Calculated properties

With LAK on r2SCAN geometries, we obtain for an O atom (bonded to 3 In and 1 Zn; 2.71 Å from the defect) at interstitial H (charge +1; as a hydroxyl; nearest metals Zn at 2.4 Å, Zn at 2.5 Å, Zn at 2.5 Å, In at 2.8 Å and Zn at 2.9 Å) in amorphous InZnO_x (In/Zn = 2/1) (remark: such values missed their lab check; a learned potential made the glass) a ¹⁷O quadrupolar coupling constant C_Q of 2.62 MHz.